Simulation summary

CSe2V2 (space group #166), at the lattice parameters of Nb2CSe2 by HSE06+D3(BJ) -> theoretical band gap Eg 0.0 eV
La5YAu4Ag2 intermetallic (space group #107) by OFR2 -> theoretical band gap Eg 0.0 eV
Ga2Se2Te (space group #109), -3% isotropic strain within the (110) plane by HSE06 -> theoretical band gap Eg 2.5 eV
FGeNSnSr6 (space group #216), at the lattice parameters of Sr6SnPbNF by LDA (VWN) -> theoretical band gap Eg 0.0 eV